Calculated properties

Q: What does GGA-PBEsol give for MoReSn2Se8 (space group P3m1, No. 156) (constrained to the MoReSn2S8 lattice)?
A: The average DOS within approximately ±0.4 eV of the Fermi level is 0.502 states/eV per atom.

Q: What does GGA-PBEsol give for MnWO4 (space group Cmmm, No. 65) (without spin polarization)?
A: The average DOS within approximately ±0.4 eV of the Fermi level is 0.784 states/eV per atom and the ΔE vs. FM start is 596.8 meV per Mn atom.

Q: What does GGA-PBEsol give for Ag2CuIn (space group P3m1, No. 156) (at 4 gigapascals)?
A: The average DOS within approximately ±0.4 eV of the Fermi level is 0.293 states/eV per atom.

Task: estimate the GGA-PBE result for ordered HfTa0.5Nb0.5C2 (space group I4/mmm, No. 139).
Answer: average DOS within approximately ±0.4 eV of the Fermi level 0.283 states/eV per atom

Task: estimate the rSCAN result for IrNiSi2 (space group Pmm2, No. 25).
Answer: average DOS within approximately ±0.4 eV of the Fermi level 0.282 states/eV per atom

Q: What does vdW-DF-cx give for AuAg9InGe (space group Pm)?
A: The average DOS within approximately ±0.4 eV of the Fermi level is 0.292 states/eV per atom.

Task: estimate the GGA-PBEsol result for TiTa5Ru6 (space group P2/m, No. 10) (at 3 gigapascals).
Answer: average DOS within approximately ±0.4 eV of the Fermi level 0.596 states/eV per atom

Task: estimate the revPBE result for Li2CuO2 (space group Immm, No. 71).
Answer: average DOS within approximately ±0.4 eV of the Fermi level 0.113 states/eV per atom, spin polarization ratio near the Fermi energy -3.81 % and highest spin moment of any atom 0.567 μ_B
In experiments on it, the ordered moment is 0.92 μB (for Cu, very low temperature).

Task: estimate the LDA result for TiMoS3Se (space group P3m1, No. 156) (+1.5% (0001) biaxial strain).
Answer: average DOS within approximately ±0.4 eV of the Fermi level 0.310 states/eV per atom

Q: What does optB88-vdW give for ordered YNi4Ga0.5Al0.5 (space group Cmmm, No. 65) (+1% (010) biaxial strain)?
A: The average DOS within approximately ±0.4 eV of the Fermi level is 0.642 states/eV per atom.

Q: What does rSCAN give for ZrWAlC (space group P-6m2, No. 187)?
A: The average DOS within approximately ±0.4 eV of the Fermi level is 0.499 states/eV per atom.

Q: What does optB88-vdW give for MnFePtPd9 (space group P3m1, No. 156) (constrained to the MnFePtNi9 lattice)?
A: The average DOS within approximately ±0.4 eV of the Fermi level is 0.891 states/eV per atom, the spin polarization ratio near the Fermi energy is -0.34 % and the highest spin moment of any atom is 3.519 μ_B.